Calculated properties

Calculations on dicarbonyl(methylcyclopentadienyl)(nitrosyl)molybdenum adsorbed on a full inhibitor layer of (dimethylamino)trimethylsilane (bound by SiMe3(NMe2) → SiC5H14N* + ½ H2; 2.0 per nm²), less one molecule per cell, on bare tungsten(110) (1.48 nm² cell) with transition-state theory on optB88-vdW//r2SCAN+rVV10 (remark: not checked against measurements; with estimated vibrations) yield an Arrhenius Ea for molecular desorption at 250 °C of 5.56 eV, a lg(k_des/s⁻¹), molecular desorption, T = 150 °C of -44.1, a lg(k_des/s⁻¹), molecular desorption, T = 250 °C of -31.4 and a lg(k_des/s⁻¹), molecular desorption, T = 350 °C of -22.9. With transition-state theory on r2SCAN+rVV10, we obtain for methoxo(methyl)bis(methylcyclopentadienyl)hafnium adsorbed on a full inhibitor layer of acetylacetone (enol) (bound by Hacac → C5H7O2* + ½ H2; 2.5 per nm²), less one molecule per cell, on bare ruthenium(0001) (1.57 nm² cell) (remark: not checked against measurements; with estimated vibrations) an Arrhenius Ea for molecular desorption at 250 °C of 1.18 eV, a lg(A/s⁻¹) for desorption of the undissociated molecule, T = 250 °C of 18.8, a lg(k_des/s⁻¹), molecular desorption, T = 150 °C of 4.7, a lg(k_des/s⁻¹), molecular desorption, T = 250 °C of 7.4 and a lg(k_des/s⁻¹), molecular desorption, T = 350 °C of 9.2. Calculations on HfCl4 adsorbed on a full inhibitor layer of trimethoxy(propyl)silane (bound by Si(nPr)(OMe)3 + H* → SiC5H13O2* + CH4O; 2.0 per nm²) on non-crystalline TiO2 with 4.1 surface OH groups per square nanometer (1.46 nm² cell) with transition-state theory on r2SCAN+rVV10 (remark: not checked against measurements; it binds more strongly between the inhibitors; one patch of a glass that a learned potential made; with estimated vibrations) yield an Arrhenius Ea for molecular desorption at 250 °C of 1.43 eV, a lg(A/s⁻¹) for desorption of the undissociated molecule, T = 250 °C of 18.5, a lg(k_des/s⁻¹), molecular desorption, T = 150 °C of 1.4, a lg(k_des/s⁻¹), molecular desorption, T = 250 °C of 4.7 and a lg(k_des/s⁻¹), molecular desorption, T = 350 °C of 6.9. With transition-state theory on ωB97M-V//r2SCAN+rVV10, we obtain for (cyclopentadienyl)tris(dimethylamido)hafnium adsorbed on a full inhibitor layer of trimethoxy(propyl)silane (bound by Si(nPr)(OMe)3 + H* → SiC5H13O2* + CH4O; 2.5 per nm²), less one molecule per cell, on non-crystalline HfO2 with 6.7 surface OH groups per square nanometer (1.19 nm² cell) (remark: not checked against measurements; one patch of a glass that a learned potential made; with estimated vibrations) an Arrhenius Ea for molecular desorption at 250 °C of 1.07 eV, a lg(k_des/s⁻¹), molecular desorption, T = 150 °C of 6.3, a lg(k_des/s⁻¹), molecular desorption, T = 250 °C of 8.8 and a lg(k_des/s⁻¹), molecular desorption, T = 350 °C of 10.4. Calculations on bis(ethylcyclopentadienyl)ruthenium adsorbed on a full inhibitor layer of bis(dimethylamino)dimethylsilane (bound by SiMe2(NMe2)2 + H* → SiC4H12N* + C2H7N; 0.7 per nm²) on methylated amorphous SiO2 with 2.8 × 10¹⁴ Si-CH3/cm² and 1.4 × 10¹⁴ OH/cm² (SiOCH model) (1.45 nm² cell) with transition-state theory on r2SCAN+rVV10 (remark: not checked against measurements; one patch of a glass that a learned potential made; the slab may have a lower form; with estimated vibrations) yield an Arrhenius Ea for molecular desorption at 250 °C of 0.65 eV, a lg(A/s⁻¹) for desorption of the undissociated molecule, T = 250 °C of 18.2, a lg(k_des/s⁻¹), molecular desorption, T = 150 °C of 10.5, a lg(k_des/s⁻¹), molecular desorption, T = 250 °C of 12.0 and a lg(k_des/s⁻¹), molecular desorption, T = 350 °C of 13.0. With transition-state theory on ωB97M-V//r2SCAN+rVV10, we obtain for dicarbonyl(methylcyclopentadienyl)(nitrosyl)molybdenum adsorbed on a full inhibitor layer of acetylacetone (enol) (bound by Hacac + OH* → C5H7O2* + H2O; 3.6 per nm²), less one molecule per cell, on amorphous Al2O3 with 7.2 OH per nm² (1.11 nm² cell) (remark: not checked against measurements; one patch of a glass that a learned potential made; the slab has a lower form; with estimated vibrations) an Arrhenius Ea for molecular desorption at 250 °C of 0.62 eV, a lg(k_des/s⁻¹), molecular desorption, T = 150 °C of 10.4, a lg(k_des/s⁻¹), molecular desorption, T = 250 °C of 11.9 and a lg(k_des/s⁻¹), molecular desorption, T = 350 °C of 12.8. With transition-state theory on optB88-vdW//r2SCAN+rVV10, we obtain for MoO2Cl2 adsorbed on a full inhibitor layer of ethanethiol (bound by EtSH → C2H5S* + ½ H2; 5.9 per nm²), less one molecule per cell, on bare molybdenum(110) (1.54 nm² cell) (remark: not checked against measurements; it binds more strongly between the inhibitors; the adsorbed precursor is ionized, so this holds only at about one per cell; with estimated vibrations) an Arrhenius Ea for molecular desorption at 400 °C of 0.88 eV, a lg(k_des/s⁻¹), molecular desorption, T = 250 °C of 7.9, a lg(k_des/s⁻¹), molecular desorption, T = 400 °C of 9.8 and a lg(k_des/s⁻¹), molecular desorption, T = 550 °C of 11.0. Calculations on bis(ethylbenzene)molybdenum adsorbed on a full inhibitor layer of 3-hexyne (bound by hexyne → C6H9* + ½ H2; 2.8 per nm²) on bare TiN(100) (1.78 nm² cell) with transition-state theory on rev-vdW-DF2//r2SCAN+rVV10 (remark: not checked against measurements; a structure isn't fully relaxed; its electronic state is in doubt; with estimated vibrations) yield an Arrhenius Ea for molecular desorption at 250 °C of 0.61 eV, a lg(k_des/s⁻¹), molecular desorption, T = 150 °C of 11.2 and a lg(k_des/s⁻¹), molecular desorption, T = 250 °C of 12.6. Calculations on bis(cyclopentadienyl)dimethylhafnium adsorbed on a full inhibitor layer of butanal (bound by butanal → C4H8O*; 0.9 per nm²) on a-Si3N4 with 4.3 NH2/nm² and 4.3 NH/nm² (1.16 nm² cell) with transition-state theory on optB88-vdW//r2SCAN+rVV10 (remark: not checked against measurements; one patch of a glass that a learned potential made; the slab has a lower form; with estimated vibrations) yield an Arrhenius Ea for molecular desorption at 250 °C of 0.98 eV, a lg(k_des/s⁻¹), molecular desorption, T = 150 °C of 6.1, a lg(k_des/s⁻¹), molecular desorption, T = 250 °C of 8.3 and a lg(k_des/s⁻¹), molecular desorption, T = 350 °C of 9.8. With transition-state theory on HSE06-D3(BJ)//r2SCAN+rVV10, we obtain for tricarbonyl(trimethylenemethane)ruthenium adsorbed on a full inhibitor layer of bis(dimethylamino)dimethylsilane (bound by SiMe2(NMe2)2 + H* → SiC4H12N* + C2H7N; 1.4 per nm²), less one molecule per cell, on Cu2O(100) with 5.6 bridging OH per nm² (a model of copper's native oxide) (1.43 nm² cell) (remark: not checked against measurements; with estimated vibrations) an Arrhenius Ea for molecular desorption at 250 °C of 0.66 eV, a lg(k_des/s⁻¹), molecular desorption, T = 150 °C of 9.6, a lg(k_des/s⁻¹), molecular desorption, T = 250 °C of 11.2 and a lg(k_des/s⁻¹), molecular desorption, T = 350 °C of 12.2. With transition-state theory on rev-vdW-DF2//r2SCAN+rVV10, we obtain for tetrakis(dimethylamido)hafnium adsorbed on a full inhibitor layer of 2,2,6,6-tetramethyl-3,5-heptanedione (enol) (bound by Hthd → C11H19O2* + ½ H2; 1.3 per nm²), less one molecule per cell, on bare copper(111) (1.48 nm² cell) (remark: not checked against measurements; with estimated vibrations) an Arrhenius Ea for molecular desorption at 250 °C of 1.33 eV, a lg(k_des/s⁻¹), molecular desorption, T = 150 °C of 6.4, a lg(k_des/s⁻¹), molecular desorption, T = 250 °C of 9.5 and a lg(k_des/s⁻¹), molecular desorption, T = 350 °C of 11.5.